Computed values

Calculations on the gas-phase reaction ZrCp2Me2 + NH3 → ZrCpMe2(NH2) + CpH with transition-state theory on ωB97M(2)//PBE0-D3(BJ) (remark: not checked against measurements; the barrier from the reactants' complex may be much higher) yield a log10 k_eff (s⁻¹) per molecule at 100 Pa co-reactant pressure and 200 °C of -15.3, a log10 k_eff (s⁻¹) per molecule at 100 Pa co-reactant pressure and 300 °C of -12.2 and a log10 k_eff (s⁻¹) per molecule at 100 Pa co-reactant pressure and 400 °C of -9.9.
With transition-state theory on ωB97M(2)//PBE0-D3(BJ), we obtain for the gas-phase reaction Ta(NMe2)5 + H2S → Ta(NMe2)4(SH) + HNMe2 (remark: not checked against measurements; the barrier from the reactants' complex may be much higher) a log10 k_eff (s⁻¹) per molecule at 100 Pa co-reactant pressure and 200 °C of -0.1, a log10 k_eff (s⁻¹) per molecule at 100 Pa co-reactant pressure and 300 °C of 0.2 and a log10 k_eff (s⁻¹) per molecule at 100 Pa co-reactant pressure and 400 °C of 0.5.
Calculations on the gas-phase reaction Sn(OEt)4 + NH3 → Sn(NH2)(OEt)3 + EtOH with transition-state theory on ωB97M-V//PBE0-D3(BJ) (remark: not checked against measurements; the saddle lies below the separated products; the barrier from the reactants' complex may be much higher) yield a log10 k_eff (s⁻¹) per molecule at 100 Pa co-reactant pressure and 200 °C of 0.8, a log10 k_eff (s⁻¹) per molecule at 100 Pa co-reactant pressure and 300 °C of 1.1 and a log10 k_eff (s⁻¹) per molecule at 100 Pa co-reactant pressure and 400 °C of 1.3.
With transition-state theory on ωB97M(2)//PBE0-D3(BJ), we obtain for the gas-phase reaction SiMe(OMe)3 + H2O → SiMe(OH)(OMe)2 + MeOH (remark: not checked against measurements; the barrier from the reactants' complex may be much higher) a log10 k_eff (s⁻¹) per molecule at 100 Pa co-reactant pressure and 200 °C of -9.8, a log10 k_eff (s⁻¹) per molecule at 100 Pa co-reactant pressure and 300 °C of -7.8 and a log10 k_eff (s⁻¹) per molecule at 100 Pa co-reactant pressure and 400 °C of -6.4.